## tetragonal C4Hf3Ti (P4/mmm)
PET-MAD-S 1.6 (machine-learned potential) results
shear modulus (Hill average): 176.6 GPa
Young's modulus (Hill average): 418.0 GPa
elastic constant C11: 452.1 GPa
elastic constant C12: 123.7 GPa
elastic constant C13: 85.97 GPa
elastic constant C33: 487.4 GPa

## monoclinic Pt2SSe5Sn (Cm), nanosheet, 2 monolayers
PBE+D3(BJ) results
remark: doubtful
electron affinity: 4.78 eV

## MgCo6Si4Ge2 (P3m1)
r2SCAN results
volume: 12.0 Å³ per atom

## cubic ditantalum silicide (Fm-3m), point defect P_{Si}, 1 out of 8
SevenNet-l3i5 (machine-learned potential) results
substitution energy: -1.14 eV